orthorhombic AlNTa3(1 3 0) (Cmcm) by DFT (r2SCAN) → adsorption energy of F by r2SCAN -1.753 eV
Ta5Nb2W5 (C2/m) by DFT (r2SCAN) → adsorption energy of F by r2SCAN -1.864 eV
orthorhombic Pd3Rh3Ta2(1 1 2) (Pmmm), slab: large by DFT (r2SCAN) → adsorption energy of F by r2SCAN -1.576 eV
tetragonal C2NbTi (I41/amd), slab: large by DFT (r2SCAN) → adsorption energy of F by r2SCAN -0.865 eV